Computed values

crystal	space group	system	method	result	lab value
LaYZn2As2O2	P4mm	1 + 1 superlattice	DFT (r2SCAN)	hole eff. mass (directional harmonic avg.) 0.354 mₑ; median energy of optical transitions 4.394 eV	-
1T-VTe2	-	-	rev-vdW-DF2	density of electronic states g(E) within roughly 0.4 eV on either side of the Fermi level 0.857 states/eV per atom; DOS spin polarization near E_F 21.69 %; largest local magnetic moment (spin contribution) 0.788 Bohr magnetons	-
rhombohedral Ag2AuPt	R-3m	superlattice, 1/1 stacking	MS2	density of electronic states g(E) within roughly 0.4 eV on either side of the Fermi level 0.327 states/eV per atom	-
Nb2WAl	P4/mmm	-	MS-B86bl	density of electronic states g(E) within roughly 0.4 eV on either side of the Fermi level 0.711 states/eV per atom	-
MoV4	I4/m	-	PBEsol+DMFT	highest long-lived on-site d-electron moment in the paramagnetic (PM) phase 0.271 Bohr magnetons; instantaneous d-shell moment (maximum over sites) 1.901 Bohr magnetons; mass enhancement m*/m 1.296	-
Zr4In2AlGa	Cmmm	2 + 2 superlattice	DFT (r2SCAN)	volumetric mass density 6.996 g cm⁻³; mean nearest-neighbour distance 3.055 Å; lattice parameter along the a axis 6.171 Å; length of lattice vector b 8.605 Å; unit cell dimension c 12.36 Å; average distance d_avg from Al to the 12 nearest atoms 3.071 Å	-
greenockite (CdS)	-	-	PBEsol+D3(BJ)	compression modulus 67 GPa	bulk modulus = 62 GPa
trigonal GaInY2C2O2	P3m1	superlattice, 1/1 stacking	MACE-MPA-0 (machine-learned potential)	compression modulus 105 GPa	-